DFT results

LaY4LuO9 (lanthanum yttrium lutetium oxide) (Cm) / SCAN / me*: 1.10 m_0
Ba2Bi2O7 (barium bismuth oxide) (C2/m) / r²SCAN / me*: 0.62 m_0
Ag2ZnI4 (silver zinc iodide) (Aem2) / GFN1-xTB (tight binding) / me*: 0.44 m_0
BeGa2Te4 (beryllium gallium telluride) (I-4) / r²SCAN / me*: 0.50 m_0
BaTiPb2O6 (barium titanium lead oxide) (F-43m) / HSE06 / me*: 0.36 m_0
MgLa2ZrO6 (magnesium lanthanum zirconium oxide) (R-3), +1.5% biaxial strain in the (0001) plane / r2SCAN+rVV10 (remark: doubtful) / me*: 2.04 m_0
Cu3NbSeTe3 (R3m) / r²SCAN / me*: 0.98 m_0
TeO2 (Ima2), +1.5% shear strain between [001] and [100] / PBEsol / me*: 0.45 m_0
CaMg2S3 (calcium magnesium sulfide) (C2/m) / PBEsol (remark: doubtful) / me*: 0.44 m_0
ordered Cd0.75Zn0.25Se0.75Te0.25 (Pm) / PBEsol / me*: 0.06 m_0
InGaS3 (indium gallium sulfide) (Cmc21), +1.2% biaxial strain in the (010) plane / r2SCAN+rVV10 / me*: 0.23 m_0
fcc Ar / r2SCAN+D3(BJ) / me*: 0.57 m_0 [lab value: electron mass 0.5 m_e (solid, from Wannier series of Xe impurity, impurity exciton spectra)]
BiOF (R-3m), +3% shear strain between [1-100] and [0001] / r2SCAN+D4 / me*: 0.53 m_0
AgZnGaS3 (silver zinc gallium sulfide) (Cm) / HLE17 / me*: 0.25 m_0
Cs2NaNF6 (Fm-3m), at 9 GPa / r2SCAN+D4+SOC / me*: 1.53 m_0
BaMg2Si2O7 (C2/c), -2% uniaxial strain along [100] / PBEsol / me*: 0.42 m_0